Compound; Symmetry; System; Functional; Result
Ta4BaS6; P4/mmm; -; WC; DOS within ~0.4 eV of EF 0.316 states/eV per atom
Sn3NbS5Se3; Cm; at 2 GPa; r2SCAN; DOS within ~0.4 eV of EF 0.294 states/eV per atom
Ga2InSb3As6; P3m1; -; HSE06+D3(BJ); DOS within ~0.4 eV of EF 0.253 states/eV per atom
Sn2NiP3; Cm; -; r2SCAN; DOS within ~0.4 eV of EF 0.276 states/eV per atom
NbWC2; Pmm2; +3% uniaxial strain along [100], other dimensions held; PBEsol; "DOS within ~0.4 eV of EF 0.542 states/eV per atom; strain energy 22.97 meV atom⁻¹; stress along the uniaxial loading direction (positive for tension) 23.06 GPa"
Ni2CoRuSi8; R-3m; -3% uniaxial strain along [1-100]; PBEsol; "DOS within ~0.4 eV of EF 0.270 states/eV per atom; strain energy 6.600 meV atom⁻¹; stress along the uniaxial loading direction (positive for tension) -5.163 GPa"
Ru4ZrSc3; C2/m; -; PBEsol; "DOS within ~0.4 eV of EF 0.735 states/eV per atom; Voigt–Reuss–Hill shear modulus 70.21 GPa; VRH Young's modulus 184.9 GPa; ν (Hill average) 0.317; longitudinal wave velocity of the polycrystalline aggregate 5.677 km s⁻¹; vt (polycrystal) 2.939 km s⁻¹"
Sr2CaMgCu4Sb4; C2/m; +0.5% biaxial strain in the (001) plane; r2SCAN; "DOS within ~0.4 eV of EF 0.090 states/eV per atom; strain energy 0.398 meV atom⁻¹; average in-plane stress (tensile positive) 0.538 GPa"
Nb11Ta; Cmmm; -; PBEsol; DOS within ~0.4 eV of EF 1.389 states/eV per atom
Ag3GeS4; Pmn21; -2% uniaxial strain along [001]; r2SCAN; "DOS within ~0.4 eV of EF 0.610 states/eV per atom; strain energy 1.652 meV atom⁻¹; stress along the uniaxial loading direction (positive for tension) -1.165 GPa"
Cu2MgSiS2TeSe; Cc; -; TM; DOS within ~0.4 eV of EF 0.393 states/eV per atom
Ni8Pt2Mn; C2/m; -; HSE06; "DOS within ~0.4 eV of EF 0.344 states/eV per atom; spin polarization near EF -37.61 %; maximum atom-resolved spin moment 3.912 μ_B"
Mn2ScB6; Immm; spins alternating (010) planes; MS1; "DOS within ~0.4 eV of EF 0.243 states/eV per atom; maximum atom-resolved spin moment 1.805 μ_B"
ZnPtCoTi; I-4m2; -; HSE06; "DOS within ~0.4 eV of EF 0.266 states/eV per atom; maximum atom-resolved spin moment 1.780 μ_B"
Al3Se2S; C2/m; C2/m order; SG4; DOS within ~0.4 eV of EF 0.412 states/eV per atom
FeCo10Ni; Pmm2; at 10 GPa; r2SCAN; "DOS within ~0.4 eV of EF 0.759 states/eV per atom; spin polarization near EF -65.78 %; maximum atom-resolved spin moment 2.669 μ_B"